Ti2WCu6 [P6/mmm, No. 191], at 4.5 GPa by SevenNet-0 (machine-learned potential) => V/N 13.2 Å^3/atom